Compound  Space group  Case  Method  Result
V6AlGe  Pm-3  Pb at the Ge position (Pb_Ge), 1/4 substitution  r²SCAN+rVV10  substitution energy 2.14 eV
TiSi3O8  P3m1  -  SevenNet-l3i5+D3(BJ) (machine-learned potential)  volume 18.9 Å³ per atom
Y8As3Te4Se  R-3m  -  r²SCAN+SOC  density of states within about 0.4 eV of the Fermi level 0.380 states/eV per atom
Cu2HgGeSe2Te2  C2  As at the Te position (As_Te), 1/8 substitution  DFT-HSE06  density of states within about 0.4 eV of the Fermi level 0.239 states/eV per atom